Calculated properties

With DFT-r2SCAN, we obtain for tetragonal Al5 Ir4 Rh1 (#123) an ε″ (interband, 3 eV) of 12 and an ε″ (interband, 5 eV) of 7.6.
With DFT-r2SCAN, we obtain for hexagonal Co1 Sn2 Zr6 (#189) an ε″ (interband, 3 eV) of 14 and an ε″ (interband, 5 eV) of 10.
With DFT-r2SCAN, we obtain for tetragonal Au1 In3 Mg12 (#123) an ε″ (interband, 0.5 eV) of 146, an ε″ (interband, 0.75 eV) of 61, an ε″ (interband, 1 eV) of 43, an ε″ (interband, 1.25 eV) of 53, an ε″ (interband, 1.5 eV) of 36 and an ε″ (interband, 2 eV) of 13.
Calculations on Pd2Cu2Ag2Au (C2/m) with DFT-r2SCAN yield an ε″ (interband, 0.5 eV) of 67, an ε″ (interband, 0.75 eV) of 34, an ε″ (interband, 1 eV) of 20, an ε″ (interband, 1.25 eV) of 18, an ε″ (interband, 1.5 eV) of 18 and an ε″ (interband, 2 eV) of 14.
Calculations on tetragonal Al2 Mn1 Ni1 Pd2 Ti2 (#115) with DFT-r2SCAN yield an ε″ (interband, 0.5 eV) of 38, an ε″ (interband, 0.75 eV) of 24, an ε″ (interband, 1 eV) of 21, an ε″ (interband, 1.25 eV) of 20, an ε″ (interband, 1.5 eV) of 22 and an ε″ (interband, 2 eV) of 23.
With DFT-r2SCAN, we obtain for tetragonal In2 Sb1 Ti5 (#139) an ε″ (interband, 3 eV) of 12 and an ε″ (interband, 5 eV) of 13.
Calculations on orthorhombic B4 Ir3 Rh2 Y2 (#69) with DFT-r2SCAN yield an ε″ (interband, 0.5 eV) of 19, an ε″ (interband, 0.75 eV) of 18, an ε″ (interband, 1 eV) of 24, an ε″ (interband, 1.25 eV) of 29, an ε″ (interband, 1.5 eV) of 24 and an ε″ (interband, 2 eV) of 24.
Calculations on trigonal Ca1 Ga2 La1 Pt2 (#164) with DFT-r2SCAN yield an ε″ (interband, 3 eV) of 9.3 and an ε″ (interband, 5 eV) of 5.7.
With DFT-r2SCAN, we obtain for orthorhombic Ga8 Ni3 Pt2 (#65) an ε″ (interband, 0.5 eV) of 104, an ε″ (interband, 0.75 eV) of 59, an ε″ (interband, 1 eV) of 34, an ε″ (interband, 1.25 eV) of 20, an ε″ (interband, 1.5 eV) of 16 and an ε″ (interband, 2 eV) of 11.
Calculations on cubic In1 Pd4 Sr1 (#216) with DFT-r2SCAN yield an ε″ (interband, 3 eV) of 7.8 and an ε″ (interband, 5 eV) of 6.0.
With DFT-r2SCAN, we obtain for Ni2PtAl3 (P4/mmm) an ε″ (interband, 3 eV) of 11 and an ε″ (interband, 5 eV) of 7.8.
Calculations on tetragonal Pd2 Pt4 Si1 Y2 (#139) with DFT-r2SCAN yield an ε″ (interband, 0.5 eV) of 68, an ε″ (interband, 0.75 eV) of 38, an ε″ (interband, 1 eV) of 26, an ε″ (interband, 1.25 eV) of 17, an ε″ (interband, 1.5 eV) of 22 and an ε″ (interband, 2 eV) of 22.